Simulation summary

Pb4SnS2Se3 (R-3m) was studied in DFT (r2SCAN) (remark: doubtful), where its mean electron mass equals 0.14 electron masses.